DFT results

formula  symmetry  method  result
Co₃Ni₄V  I4/mmm, No. 139  r2SCAN  ΔE_f -0.1 eV/atom
Sb₃ZnZr₅  P6₃/mcm, No. 193  r2SCAN  average interband ε₂ between 800 and 2500 nm 38
YCuSn2  P4/nmm  r2SCAN  modulus of elasticity in shear 37.6 GPa; Young's modulus E 95.8 GPa; Poisson's ratio 0.27; D_calc 7.22 g/cc; modulus of hydrostatic compression 69.0 GPa; universal anisotropy 0.26
ordered InBr₀.₅Cl₀.₅  Amm2, No. 38  HSE06  theoretical energy gap 1.3 eV